DFT results

[r2SCAN meta-GGA] Cu diffusion along the Σ7(321)[-111] STGB in fcc Au (remark: this method missed its lab check): energy change on segregation from the lowest-energy site in bulk Au (negative if energetically favourable) = -0.10 eV